TaNbC2 (P4/mmm), neutral C vacancy (next to 2 Nb and 4 Ta), 32-atom cell by DFT-LDA => mean outward relaxation of the nearest neighbours around the defect 0.081 Å, largest host-atom relaxation distance 0.090 Å
monoclinic In3Se2S (Cm), isolated sheet, 1 monolayer by PBE+D3(BJ) => CBM depth below vacuum 4.37 eV
tetragonal Ge2SiC (P-4m2), substitutional Al on the Si site (AlSi), on 1 of 8 sublattice sites by MACE-MPA-0 (machine-learned potential) (remark: doubtful: it relaxed to a cell whose proportions differ from the given one's by over 8%) => ΔE_sub -0.05 eV
monoclinic In4AlAs5 (Cm) by DFT (PBE) => θ_D^el 253.9 K
trigonal BeZnSe2 (P3m1), neutral antisite Be on the Zn sublattice (BeZn), simulation box of 36 atoms by PBE0@PBE => calculated largest eigenvalue gap in the neighborhood of the Fermi level 4.144 eV, calculated E_LUMO − E_HOMO 4.144 eV
trigonal InGa3S4 (P3m1), substitutional Cl on the S site (ClS) (site 3 of 4), on 1 of 16 sublattice sites by rev-vdW-DF2 => ΔE_sub 0.44 eV
tetragonal NbSF2 (P4/mmm) by RPBE => density of electronic states g(E) within roughly 0.4 eV on either side of the Fermi level 0.455 states/eV per atom
orthorhombic SiSn(010) (Amm2), film thickness: 15.0 Å, termination: H by DFT (PBE) (remark: doubtful) => density of electronic states g(E) within roughly 0.2 eV on either side of the Fermi level 0.025 states/eV per atom
tetragonal HfTi3O8 (I-42m) by PET-MAD-S 1.6 (machine-learned potential) => volume 10.2 Å³/atom
LiNbO3-type MgSiO3 by DFT (PBEsol) => unit-cell edge length a 4.845 Å, length of lattice vector c 12.43 Å, ρ 3.958 g/cc, mean NN distance 1.812 Å, mean bond length at the Si site for 6-fold coordination 1.811 Å [experiment: MgSiO3 (enstatite (orthorhombic pyroxene), Pbca): density 3.198 g/cm³ (single crystal, 298 K)]
tetragonal Sr2HfTiO6 (I4/m) by mBJ (remark: doubtful) => hole effective mass (harmonic mean over directions) 2.117 m₀
wolframite-type ScTaO4 (P2/c) by DFT (PBE) => calculated band gap 4.15 eV
Hf6C5 (C2/m), P substituting for C (site 3 of 3), 1 in 15 by PET-OMAD-S (machine-learned potential) => ΔE_sub 0.31 eV
rhombohedral Ni8TiGeSi6 (R3) by r2SCAN meta-GGA => density of electronic states g(E) within roughly 0.4 eV on either side of the Fermi level 0.433 states/eV per atom, energy relative to the composition-weighted average of Ni4GeSi3 and Ni4TiSi3 in their R3 forms -24.61 meV per atom
monoclinic Ba3CdF8 (Pm) by DFT (PBEsol) => unit-cell edge length a 6.613 Å, cell length b 3.978 Å, length of lattice vector c 7.528 Å
Cd3Se2Te (P63mc), (10-10) surface, 7.6 Å film by DFT (PBEsol) => calculated smallest valence-to-conduction band gap at the same k-point 1.056 eV